Computed values

Crystal & Space group & Theory & Result \\
\hline
triclinic EuHO12P4 & P-1, triclinic & r2SCAN shifted to the HSE06 gap & direct optical absorption onset E_onset at 1 μm⁻¹ 3.85 eV; theoretical absorption onset relative to the band gap 0.02 eV; direct optical absorption onset E_onset at 10 μm⁻¹ 4.72 eV; coefficient of direct absorption for 589 nm light 0.00 per μm; ideal solar conversion efficiency of a 0.5 micron thick PV cell without phonon-assisted absorption 0.1 % \\
rhombohedral Al3CuLi4O8 & R-3m, rhombohedral & DFT (r2SCAN) & formation energy from the elements -2.54 eV per atom \\
tetragonal AlRu2Zr & P4/mmm, tetragonal & DFT (r2SCAN) & real part of the dielectric function at 633 nm 13; imaginary part of the dielectric function at 633 nm 12 \\
orthorhombic CCaCo2Ge & Cmcm, orthorhombic & DFT (r2SCAN) & number of electrons in occupied 2p states per C atom 3.3; occupied C 2p band center relative to the Fermi level -3.94 eV \\
Ba6Sb3O & Cmc21 & r2SCAN+rVV10 & magnetic moment 0.09 μB/atom \\
cubic Co3NNi & Pm-3m, cubic & r2SCAN+SOC & local orbital moment on Co for spin quantisation along the a axis 0.049 Bohr magnetons; local orbital moment on Ni for spin quantisation along the a axis 0.053 Bohr magnetons; local orbital moment on N for spin quantisation along the a axis 0.003 Bohr magnetons \\
orthorhombic CrMo & Imma, orthorhombic & DFT (r2SCAN) & DOS at EF 0.32 per eV per atom \\
monoclinic BaCl4KLi & P21/m, monoclinic & r2SCAN+rVV10 & atomic volume 26.4 A^3/atom \\